Computed values

| crystal | space group | theory | DOS within ~0.4 eV of E_F [states/eV per atom] |
|---|---|---|---|
| tetragonal LaZrSi | P4/nmm | WC | 1.217 |
| BaCaRh2Ge2 | P4mm | AM05 | 0.532 |